First-principles data

Task: estimate the rev-vdW-DF2//r2SCAN+rVV10 result for the reaction O-H* + ZrCl4 → O-ZrCl3* + HCl at a full inhibitor layer of aniline (bound by aniline + OH* → C6H6N* + H2O; 4.2 per nm²), less one molecule per cell, on OH-terminated amorphous HfO₂ (6.7 OH nm⁻²) (1.19 nm² cell) (remark: not checked against measurements; one patch of a glass that a learned potential made).
Answer: transition-state energy (relative to the separated reactants) -0.19 eV, activation barrier (from the adsorbed state) 1.12 eV, shift of the transition-state energy by the inhibitor (inhibited less uninhibited surface, each at its best site) 1.13 eV, reaction energy (from the separated reactants to the adsorbed products) -0.39 eV and reaction energy (from the separated reactants to the separated products) -0.69 eV